| crystal | space group | method | remark | v_t (polycrystal) [km s⁻¹] | Debye temperature from elastic wave velocities [K] |
|---|---|---|---|---|---|
| Ta2Pd4AgHg2 | C2/m | PET-OMAD-S (machine-learned potential) | - | 1.843 | 244.0 |
| B5P2AsSb2 | P1 | HSE03 | - | 5.042 | 679.8 |
| FeCuPt3Pd4 intermetallic | Fmm2 | EAM (force field) | - | 2.085 | 291.0 |
| Cd2Hg4Zn6Te9Se3 | Fmm2 | MACE-MPA-0 (machine-learned potential) | - | 1.630 | 172.1 |
| Cs2KRbTe6 (cesium potassium rubidium telluride) | Cm | PET-OMAD-S (machine-learned potential) | - | 1.310 | 126.8 |
| Hf2Fe2IrRhAlIn | I2_12_12_1 | PET-OMat-S (machine-learned potential) | - | 2.699 | 360.1 |
| CoIrAl2O8 (cobalt iridium aluminum oxide) | Immm | DFT (PBEsol) | doubtful | 4.232 | 667.9 |
| La4FeCuCo2Ge8 | Cm | MACE-MPA-0 (machine-learned potential) | - | 2.451 | 300.3 |
| Na6H2Cl3F | Cm | SevenNet-l3i5 (machine-learned potential) | - | 2.601 | 322.9 |
| Ti3NbSi2 (titanium niobium silicide) | Fmm2 | PET-OMat-S (machine-learned potential) | - | 4.274 | 562.4 |
| Ta6PdPt intermetallic | Pm-3 | DFT (PBEsol) | - | 2.409 | 312.6 |
| Fe3Co3NiPt intermetallic | C2/m | MACE-MPA-0 (machine-learned potential) | - | 2.747 | 398.5 |
| Ba2SrAu3In9 | Fmm2 | PET-OMAD-S (machine-learned potential) | - | 1.589 | 177.4 |
| Ca4ZnCdN4 (calcium zinc cadmium nitride) | Cmmm | vdW-DF-C09 | - | 3.498 | 457.8 |
| Ta3NbCr4B8 | Cm | MACE-MPA-0 (machine-learned potential) | - | 4.255 | 653.1 |
| Cr2Co3Ni3 intermetallic | Fmmm | MEAM (force field) | - | 3.017 | 451.5 |
| TaMoW2B2 (tantalum molybdenum tungsten boride) | Cmmm | PET-OMat-S (machine-learned potential) | - | 3.268 | 463.5 |
| MgCu2SiTeS3 | Pmn2_1 | MACE-MPA-0 (machine-learned potential) | - | 2.348 | 283.4 |
| Nb6SnGeC2 | Amm2 | PET-OMat-S (machine-learned potential) | - | 3.073 | 408.2 |
| TiCu5Au4 | C2/m | MACE-MPA-0 (machine-learned potential) | - | 1.711 | 233.7 |
| HfZrTi6Mn4 intermetallic | I4/mmm | r2SCAN meta-GGA | - | 2.699 | 363.1 |
| Fe12Co3Ni | Pm-3m | EAM (force field) | - | 2.983 | 439.4 |
| HfTiNiSi2 | Pmc21 | MACE-MPA-0 (machine-learned potential) | - | 3.355 | 453.8 |
| MnCoFe6Ni16 intermetallic | Cmmm | MEAM (force field) | - | 3.075 | 456.2 |
| Mg3CdPdPtCu6 | R3m | PET-OMat-S (machine-learned potential) | - | 2.300 | 309.8 |
| Ca4Ag16Bi3Sb | P-43m | PET-MAD-S 1.6 (machine-learned potential) | - | 1.463 | 177.4 |
| Mg2Hf3ZrIn2 intermetallic | Fmmm | DFT (PBEsol) | - | 2.222 | 268.4 |
| K4Ag2Au2Se3S | Imm2 | DFT (PBEsol) | - | 1.705 | 191.2 |
| Rb4CuAu3O8 (rubidium copper gold oxide) | Cm | MACE-MPA-0 (machine-learned potential) | - | 1.622 | 191.4 |
| MoCoRhCu | I-4m2 | HSE03 | - | 3.100 | 444.7 |
| Mg6SeSTe4 | Cm | PET-OMat-S+D3(BJ) (machine-learned potential) | - | 1.878 | 203.4 |
| Nb6TeS | Pm-3 | DFT (PBEsol) | - | 3.089 | 401.3 |